Simulation summary

## amorphous InGaZnO4 (cooled at 3 K/ps), O atom (bonded to 3 In and 1 Ga; 3.05 Å from the defect) at an O vacancy (charge +2; the missing O was bonded to 1 In, 1 Ga and 1 Zn; nearest metals Zn at 2.2 Å, Ga at 2.5 Å, In at 2.7 Å, Ga at 3.2 Å and In at 3.4 Å)
r2SCAN results
remark: not checked against measurements; a learned potential made the glass; without the cell's charged background, about 0.2 eV higher per unit of positive charge; with the core hole its sign may differ
O 1s binding energy shift without final-state effects, relative to the O average in the defect-free film: 0.43 eV
initial-state O 1s core-level shift (CLS) from the same atom's binding energy in the pristine structure: 0.13 eV